First-principles data

Within PBE0-D3(BJ)/SMD//B3LYP-D4 with 12 explicit outer waters, the acid dissociation [Sn(C2H8NO)(OH)(H2O)2]²⁺ ⇌ [Sn(C2H7NO)(OH)(H2O)]⁺ + H2O + H⁺ in water (ligand, in any protonation state: ethanolamine) (remark: the same calculation in ωB97M-V/SMD missed its lab check; the method's mean absolute error on like measurements is 2.2 log units) is found to have a −log Ka at 25 °C of 4.2.

the reaction Co(CH2CHCH2)(CO)3* → Co(CH2CHCH)(CO)3* + H* on Co(0001) was studied in harmonic transition-state theory on r2SCAN+rVV10//rev-vdW-DF2 (remark: the same calculation in rev-vdW-DF2 missed its lab check on barriers; a ligand is bound by another atom than usual; its magnetic state may differ from rev-vdW-DF2's; it probably has a faster way to split), where its log10 k_fwd (s⁻¹) at 200 °C equals 6.0, its log10 k_fwd (s⁻¹) at 300 °C equals 7.3 and its log10 k_fwd (s⁻¹) at 400 °C equals 8.2.

Be on Mg's site in MgAl2O4 spinel (space group Fd-3m) (with the pure elements as reservoirs) was studied in HSE06 (remark: not checked against measurements), where its formation energy (EF = Eg/2) equals 0.70 eV, its most stable charge state with the Fermi level at midgap equals 0.00 e, its E_form at the VBM (q = +2) equals 0.04 eV, its E_form at the VBM (q = +1) equals 0.33 eV and its E_form at the VBM (q = 0) equals 0.70 eV.

the gas-phase protolysis Rh(C2H4)2(acac) + N2H4 → Rh(NH2NH)(C2H4)2 + Hacac (Hacac: acetylacetone (enol), acac: acetylacetonate) was studied in r2SCAN-D4//ωB97X-D3(BJ) (remark: the same calculation in ωB97M-V missed its lab check on transition metals' reaction enthalpies), where its ΔHr(T = 298 K) equals 80.9 kJ mol⁻¹.

Within CCSD(T)//ωB97X-D3(BJ), the gas-phase dissociative electron attachment e⁻ + MnCpF → MnCp⁻ + F (remark: not checked against measurements) is found to have a thermochemical threshold Eth(0 K) of 4.84 eV.

A random O atom in amorphous gallium-zinc oxide (1:2 Ga:Zn) (in the absence of defects) was studied in r2SCAN with half a core hole (remark: such values missed their lab check; a learned potential made the glass), where its 1-standard-deviation spread in the center of gravity of the O K-edge absorption spectrum over 56 sites equals 0.22 eV, its center of gravity of the O K-edge absorption between 528 and 548 eV, averaged over the 12 sites with 2 Ga and 1 Zn nearest neighbors (1 eV broadening, calibrated against the experimental ZnO peak) equals 539.16 eV, its center of gravity of the O K-edge absorption between 528 and 548 eV, averaged over the 5 sites with 2 Ga and 2 Zn nearest neighbors (1 eV broadening, calibrated against the experimental ZnO peak) equals 539.09 eV, its center of gravity of the O K-edge absorption between 528 and 548 eV, averaged over the 11 sites with 1 Ga and 2 Zn nearest neighbors (1 eV broadening, calibrated against the experimental ZnO peak) equals 538.99 eV, its center of gravity of the O K-edge absorption between 528 and 548 eV, averaged over the 18 sites with 1 Ga and 3 Zn nearest neighbors (1 eV broadening, calibrated against the experimental ZnO peak) equals 539.01 eV and its mean O K-edge centroid energy for O bonded to 4 Zn (6 sites, 528–548 eV window, 1 eV broadening, calibrated against the experimental ZnO peak) equals 538.89 eV.

Hf_Al–Li_Al in wurtzite AlN (charge -1, atom: Hf with 5 N at 1.96 to 2.76 Å, part of the defect) was studied in r2SCAN ΔSCF (remark: such values missed their lab check, which had only other elements; the frozen core may make Hf's shifts 10 to 20% too large), where its Hf 4f BE shift referenced to the hafnium-on-aluminum defect with charge +1 equals -1.25 eV, its initial-state contribution to the Hf 4f core-level shift relative to substitutional Hf on the Al site in charge state +1 equals -1.23 eV and its final-state screening term in ΔEB(Hf 4f) relative to Hf_Al(q = +1) equals -0.02 eV.

The reaction H* + H* → H2(g) (recombinative desorption) at two bonded surface atoms (Sc-H and N-H) on otherwise clean GaN(10-10) (1.32 nm² cell) was studied in transition-state theory on ωB97M-V//r2SCAN+rVV10 (remark: r2SCAN+rVV10 missed its lab check on barriers), where its decadic logarithm of the kinetic constant for passing over the barrier, k in s⁻¹, at 700 °C equals 7.0, its decadic logarithm of the kinetic constant for passing over the barrier, k in s⁻¹, at 900 °C equals 8.0 and its decadic logarithm of the kinetic constant for passing over the barrier, k in s⁻¹, at 1100 °C equals 8.7.

V_O+F near the 4H-SiC(0001)/Al2O3 interface (in a-Al2O3 0.8 Å from interface 1, the Si-face 4H-SiC(0001)/a-Al2O3 interface) was studied in HSE06 (remark: one site in one model; a lower structure may be missing; not checked against measurements), where its Eb(F) (free-atom reference, EF = EV of 4H-SiC, positive if bound) equals 5.48 eV.

B trapped at a vacancy of V in V2AlC (space group #194) (relative to the defect-free crystal, B adjacent to 3 C, B2H6 as B source and H2 as by-product, pure V as reservoir for the removed V) was studied in PBEsol on rescaled r2SCAN geometries (remark: not checked against measurements), where its solution energy without ZPE correction equals 3.64 eV and its solution energy including r2SCAN zero-point energy equals 3.32 eV.

Within one-shot HSE06 on r2SCAN+rVV10 orbitals and geometries, a free-standing (0001) film of 7 cation layers cut from wurtzite (P63mc) GaN (2×2 cell, with 3 × (OH⁻ added on the positive face and H⁺ added on the negative face), doped with 1 Sc for Ga per 35 Å² cell, dopants in the outermost cation layer at the polarization's negative face) (remark: not checked against measurements; sensitive to the arrangement of H; the k-mesh can miss a band edge) is found to have an ionization energy at the positive polar face of 5.69 eV, a VBM depth below the vacuum level of the negative polar face of 4.79 eV, a χ (P⁺ surface) of 2.60 eV, an E_vac − E_CBM at the negative polar face of 1.70 eV and a computed electronic band gap (counting any surface states) of 3.09 eV.

The reaction Zr-O + H2 → Zr-H + H-O of one molecule with one Zr-O bond in a-Zr2Al2O7 (attack at the Zr of one ZrO7 unit, on a typical 2.17 Å bond whose leaving O is linked to 1 Al and 2 Zr at 97° and 107° to it) was studied in r2SCAN+rVV10 (remark: not checked against measurements; a learned potential made the glass; the search is unsure in glasses with a metal), where its energy of the pre-reaction complex relative to the gas-phase molecule and the bare glass equals 0.54 eV.

A surface Mo atom (bonded to H and 10 Mo; level with the adsorbate-free surface's top heavy atom; one of 2 alike) beside the adsorbed product of the step Ti(NMe2)3* → Ti(NMe2)2* + NMe2* (earlier: Ti(NMe2)4 dissociates at its bond to NMe2) on bare Mo(110) surface (coverage = 0.89/nm2) was studied in r2SCAN ΔSCF on r2SCAN+rVV10 geometries (remark: its lab check passed, but had no case like this; the product may have lower forms), where its binding energy of the Mo 3d5/2 photoemission line (zero at the Fermi level, calibrated using one measured line) equals 227.58 eV, its ΔBE(Mo 3d5/2) vs. the substrate peak equals -0.32 eV, its Mo 3d5/2 XPS shift due to initial-state effects, measured from the substrate's own peak equals -0.20 eV and its Mo 3d5/2 final-state shift vs. the substrate line equals -0.12 eV.

The reaction Si-O + HCl → Si-Cl + H-O of one molecule with one Si-O bond in a-Hf2Si2O5N2 (one bond chosen for a low TS, 1.61 Å long, coordination 3 O + 1 N at the attacked Si and 2 Si at the leaving O, angle at that O 176°) was studied in transition-state theory on r2SCAN+rVV10 (remark: not checked against measurements; a learned potential made the glass; the search is unsure in glasses with a metal; includes the molecule's move from another atom, where it may react more easily; the attacked bond doesn't fully break; a higher saddle may lie on the way; no tunnelling or back reaction), where its log₁₀ of the elementary-step rate constant in s⁻¹ once the molecule has reached the bond, at 400 °C equals 7.0 and its log₁₀ of the elementary-step rate constant in s⁻¹ once the molecule has reached the bond, at 900 °C equals 9.3.

Within rev-vdW-DF2, the band of the antisymmetric C-H stretch of CH3 bonded to N (one mode per cell) at the reacting site after the step N-Hf(NH2)(NEtMe)2* + NH3 → N-Hf(NH2)2(NEtMe)* + HNEtMe (earlier: Hf(NEtMe)4 binds at N-H and loses NEtMe as HNEtMe, then NH3 replaces the grafted group's NEtMe with NH2, releasing HNEtMe) on β-Si3N4(0001) with 6.0 NH2 and 6.0 NH per nm² (1.5 nm² cell) (remark: not checked against measurements; the product may have lower forms) is found to have an IR intensity per cell with the field normal to the surface of 1.7 km/mol.

Within HISS, W_Ga near the a-HfO2/a-InGa3Zn2O8 interface (0.9 Å from interface 2 in a-InGa3Zn2O8, coordinated by 4 O) (remark: one site in one model; one charge is only metastable; a charge may be bound only by the small cell) is found to have a (0/-1) charge transition level above the VBM of amorphous InGa3Zn2O8 of 5.05 eV.

Interstitial zirconium (Zr_i) diffusion in zircon-type HfSiO4 (path: the lowest for long-range travel along one line, charge +4) was studied in r²SCAN (remark: a rival form or path lies close; not checked against measurements), where its lowest principal component of the activation elastic dipole tensor, transition state minus the orientation average of the ground state (positive if the crystal expands) equals -21.3 eV, its middle eigenvalue of ΔP = P_saddle − ⟨P_ground state⟩, with ⟨ ⟩ the average over orientations (positive for lattice expansion) equals 7.0 eV and its highest principal value of the activation elastic dipole tensor (saddle point minus orientation-averaged ground state, positive for expansion) equals 12.1 eV.

Within HSE06 ΔSCF on r2SCAN+rVV10 geometries, an N atom (in a molecule with no bond to the surface; bonded to 3 C; one of 2 alike) of intact adsorbed 1,3-dimethylimidazol-2-ylidene on silylated SiO2 (α-cristobalite, (101) face) with 2.4 –OSi(CH₃)₃ and 2.4 residual OH per nm² (coverage = 0.61/nm2) (remark: not checked against measurements; one of several forms of this termination) is found to have a core-level N 1s binding-energy shift relative to N bonded to 3 C in gaseous IMe of 0.11 eV.

Within r2SCAN-D4//ωB97X-D3(BJ), the entrance-channel complex of the gas-phase MoBr4 + SiH2I2 → MoBr3I + SiH2BrI exchange reaction (spin triplet) (remark: not checked against measurements) is found to have a relative enthalpy ΔH at 298 K (isolated reactants taken as zero) of -3.7 kJ mol⁻¹.

the aqueous cleavage of the Si-C bond of Si(OH)3-CF3 (a cluster model of a low-k film, as made or after a plasma) by F⁻ (with 3 extra explicit water molecules and 1 M etchant, via an associative route) was studied in LC-ωPBE-D3(BJ)/SMD//B3LYP-D4 (remark: this method missed its lab check), where its Gibbs free energy of association of the separated reactants into the reactant complex at 25 °C equals 8.5 kJ mol⁻¹, its first transition-state free energy referenced to the reactants at infinite separation (silicon–fluorine bond formation, 25 °C) equals 23.9 kJ mol⁻¹, its relative Gibbs energy of the intermediate adduct (25 °C, separated reactants taken as zero) equals -12.5 kJ mol⁻¹, its relative free energy of TS2 at 25 °C (Si-C cleavage and H transfer, separated reactants taken as zero) equals 67.0 kJ mol⁻¹ and its ΔG of the product complex vs. separated reactants (25 °C) equals -78.5 kJ mol⁻¹.

An O atom (neighbours In at 2.09 Å (which has 5 O), In at 2.22 Å (6 O), In at 2.24 Å (6 O), In at 2.25 Å (6 O)) in amorphous In-Ga-Zn oxide (In:Ga:Zn = 10:1:1) (defect-free, quenched sample 5) was studied in r2SCAN ΔSCF (remark: not checked against measurements; a learned potential made the glass), where its O 1s core-level shift (CLS) from the mean O binding energy in the pristine film equals 0.13 eV.

subsurface B interstitial in Ru(10-11) (1.5 B/nm², most stable site at a depth of 2.15–4.3 Å) was studied in RPBE on rescaled rev-vdW-DF2 geometries (remark: the same calculation in rev-vdW-DF2 missed its lab check on pure metals), where its energy of absorption per B atom from BH3 gas with release of 3/2 H2 gas (negative if exothermic) equals -0.07 eV and its ΔE relative to on-surface B equals 1.91 eV.

PH3 on fluorinated hex-La2O3(0001), 15.0 F per nm² (molecular adsorbate, areal density 0.83 nm⁻²) was studied in HSE06-D3//r2SCAN+rVV10 (remark: not checked against measurements; one of several forms of this termination; the surface is metastable, as it has a lower form), where its E_slab+ads − E_slab − E_ads,free equals -0.54 eV.

Within DD-r2SCAN, F on O's site next to Sr on Zr's site in monoclinic ZrO2 (space group P21/c) (in its lowest form at each charge) (remark: not checked against measurements) is found to have a lowest principal value of the elastic dipole tensor for q = -1, EF = E_VBM (positive = expansive) of 11.3 eV, an elastic dipole P_mid (intermediate eigenvalue, positive for outward expansion of the crystal), charge -1, EF = VBM of 15.8 eV and a maximum eigenvalue of the elastic dipole tensor Pij for q = -1 and EF = E_VBM (positive = expansive) of 23.4 eV.

V_O near the interface of nitrided SiO2 on Si(001) (0.9 Å into the Si from interface 1, at a site bonded to 2 Si) was studied in TASK (remark: one site in one model; the same calculation in HSE06 missed its lab check), where its Hubbard U of the defect level, U_eff, with q = -1 as the middle charge state equals -1.55 eV.

Within RPBE on rescaled rev-vdW-DF2 geometries, subsurface interstitial F under the Al-terminated γ-TiAl(110) surface (indices of the four-atom cell, the most weakly bound atom of an adsorbed layer of 4.4 F atoms/nm² (3 per cell), with the others left on the surface, most stable site 2.15 to 5 Å deep) (remark: the same calculation in rev-vdW-DF2 missed its lab check on pure metals) is found to have a ΔE relative to on-surface F of 2.78 eV.

the reaction Ti(CH3)2(Cp)* → Ti(CH3)2* + (Cp)* on Si-terminated TiSi(210) (axes b < c < a) was studied in harmonic transition-state theory on RPBE//rev-vdW-DF2 (remark: DFT didn't follow the whole path), where its log10 k_fwd (s⁻¹) at 200 °C equals 2.3, its log10 k_fwd (s⁻¹) at 300 °C equals 4.4, its log10 k_fwd (s⁻¹) at 400 °C equals 5.9 and its base-10 logarithm of the per-site reverse rate constant in s⁻¹ at 300 °C and unit coverages equals 6.0.

a bilayer of GaSe-type GaInTe2 (Te-Ga-In-Te from the bottom) in AbbA BaaB stacking (stacking notation starts at the bottom, capitals mark anions) was studied in optB86b-vdW (remark: not checked against measurements; sensitive to the choice of valence shells), where its spacing of the atomic planes bounding the van der Waals gap equals 3.358 angstrom.

Within DD-r2SCAN, Al_Si–P_Si in sinoite (Si2N2O) (ground-state configuration in each charge state) (remark: the supercell may bias an open shell's anisotropy; not checked against measurements) is found to have a lowest principal value of the elastic dipole tensor for q = +1, EF = E_VBM (positive = expansive) of -3.2 eV, an elastic dipole P_mid (intermediate eigenvalue, positive for outward expansion of the crystal), charge +1, EF = VBM of -0.4 eV and a maximum eigenvalue of the elastic dipole tensor Pij for q = +1 and EF = E_VBM (positive = expansive) of 1.9 eV.

W_In–V_In in cubic In2O3 (charge +1, spin 1/2, on the In site with 6 O at a mean 2.18 Å and the In site with 6 O at a mean 2.19 Å, about C1 symmetry, nucleus: W with 6 O at 1.78 to 2.15 Å, part of the defect, 5.44 Å from the atom with the most spin) was studied in PBEsol on HSE06 geometries (remark: transition-metal guests' couplings missed their lab check; this charge is never the stable one; the PAW potential made test molecules' isotropic parts too large; the isotropic part lacks core polarization), where its ¹⁸³W Fermi contact coupling a_iso equals -0.11 MHz.

Within r2SCAN+rVV10 on rescaled r2SCAN geometries, O trapped at a vacancy of Ti in RuTi (space group #221) (O with 1 Ru and 4 Ti neighbors, one Ru having left its site to become an antisite on the Ti sublattice) (remark: not checked against measurements) is found to have a binding energy of interstitial oxygen to the vacancy excluding ZPE (positive for attraction) of 1.33 eV and a trapping energy of interstitial oxygen at the vacancy (positive if trapping is favourable, including r2SCAN zero-point energy) of 1.33 eV.

the gas-phase reaction Hf(CH3O)(MeCp)2(CH3) + cyclo[OSiH2OSiH2OSiH2] → Hf(OSiH2OSiH2OSiH2(cyclo[C(CH3)CHCHCHCH]))(CH3O)(MeCp)(CH3) (second reactant: a molecular model of a siloxane ring of three Si; surface modeled: silica) was studied in PBE0-D3(BJ)//ωB97X-D3(BJ) (remark: not checked against measurements; a far lower saddle may exist), where its H(TS) − H(separated reactants) at 298 K on the singlet (S = 0) surface equals 150.4 kJ mol⁻¹.